Calculated properties

With HSE, we obtain for P replacing Al in tetragonal AlGaSb2 (P-4m2) (alloy with an ordered atomic arrangement) an upper limit of the stable charge-state range of 2 e and a q_min (lowest stable charge state) of 0.00 e.
Calculations on Ce replacing In in cubic Al3InP4 (P-43m) (alloy with an ordered atomic arrangement) with HSE (remark: a charge may not be stable; not checked against measurements) yield an upper limit of the stable charge-state range of 1 e and a q_min (lowest stable charge state) of 0.00 e.